Computed values

ωB97M-V//r2SCAN+rVV10 run on α-cristobalite SiO2(101) with mixed OSiMe3/OH termination (2.4 and 2.4 nm⁻², respectively), etch step (*O)Si(CH3)3 + HF(g) + NH3(g) → (*O)SiF(CH3)2 + CH4(g) + NH3(g) (HF replacing CH3, with NH3 as the proton's relay), 1.63 nm² surface cell (remark: not checked against measurements; a better way to the gas may need less) finished: total desorption energy of both volatile products = 0.64 eV